DFT results

HSE06 gives Be3PdS4 [No. 131] a ΔHf of -1.03 eV per atom.
PBE gives CMo2Ti [No. 139] a ΔHf of -0.35 eV per atom.
r2SCAN predicts that Ba3NSn [No. 123] has a ΔHf of -0.68 eV per atom.
r2SCAN gives V3Ga2Al7 [I4/mmm] a ΔHf of -0.30 eV per atom.
r2SCAN+rVV10 predicts that Al2K2O7Sb2 [No. 164] has a ΔHf of -2.37 eV per atom.
r2SCAN+rVV10 gives ZnAl3ZrN5 [R3m] a ΔHf of -1.44 eV per atom.
r2SCAN predicts that Li3NbO4 [Pmn21] has a ΔHf of -2.61 eV per atom.
r2SCAN predicts that Ga4Pt [No. 123] has a ΔHf of -0.33 eV per atom.
r2SCAN gives Nd2O9Ti3 [No. 15] a ΔHf of -3.53 eV per atom.
r2SCAN predicts that B2BaC5 [No. 6] has a ΔHf of -0.26 eV per atom.
r2SCAN predicts that Ga4Re [No. 229] has a ΔHf of -0.14 eV per atom.
r2SCAN gives Hg2RhTm4Zn [No. 139] a ΔHf of -0.61 eV per atom.
r2SCAN+rVV10 gives F4OTlV [No. 5] a ΔHf of -2.71 eV per atom.
r2SCAN+rVV10 predicts that BNaO4Si [No. 173] has a ΔHf of -2.76 eV per atom.
r2SCAN+rVV10 gives V2O5 (vanadium pentoxide) [No. 12] a ΔHf of -2.49 eV per atom. Experimentally, V2O5 (orthorhombic, Pmmn) has a formation enthalpy of -1551 kJ/mol (298 K).
r2SCAN predicts that C2ScV [No. 187] has a ΔHf of -0.63 eV per atom.